1. oxygen vacancy near the a-La2O3/a-SiO2 interface, layer: amorphous SiO2, distance from interface 1: 3.3 Å, bonded atoms: 2 Si: TASK (remark: one site in one model; the same calculation in HSE06 missed its lab check) effective correlation energy U (charge +1) -0.71 eV, effective correlation energy U (charge 0) 3.86 eV
2. shorted metal-ferroelectric-metal structure of Pca2_1 Hf0.5Zr0.5O2(001) with W(110) as top and bottom electrodes, thickness 8 cation layers, ordered alloy, in-plane biaxial strain -1%, bcc-W strained to the film's lattice, single domain, abrupt interfaces, cubic fluorite as the polarization reference: TASK on r2SCAN+rVV10 geometries (remark: not checked against measurements) out-of-plane electric field in the film (negative if it opposes the polarization) 2.4 MV/cm